Calculated properties

When Ni11Ru11Al20Te2 in P-4m2 is calculated with DFT (r2SCAN), the heat of formation is -0.69 eV per atom.